We ran DFT-r2SCAN on the V-Ir compound V$_{11}$Ir (Immm) and found that its unscreened Drude plasma energy is 5.70 eV, its lowest unscreened intraband plasma energy over electric-field directions is 5.17 eV, its energy of the lowest plasmon mode is 10.67 eV, its α$_{s}$ (opaque sample) is 36 %, its luminous transmittance of a 10 nm thick film is 17 % and its width of the energy range where the principal components of Re ε differ in sign is 0.00 eV.